Simulation summary

Task: estimate the r²SCAN+D3(BJ)-ATM result for CuP4(010) surface [#14] (7.3 Å thin film).
Answer: electron work function 5.20 eV

Q: What does rMGGAC give for a neutral Br vacancy in Al2S2ClBr [Cm] (36-atom cell)?
A: The net magnetic moment of the simulation cell (spin only) is 1.007 μ_B and the largest atomic spin magnetic moment is 0.247 μ_B.

Q: What does DFT-HSE06 give for the (11-20) surface of Mg4IrRhGe2 [P-6m2] (6.4 Å film)?
A: The electron work function is 4.09 eV.

Task: estimate the DFT-HSE06 result for Pt substituting for Cu (next to 10 Cu and 2 Rh) in RhCu8 [I4/mmm] (1 in 24).
Answer: DOS near E_F (about ±0.4 eV) 0.313 states/eV per atom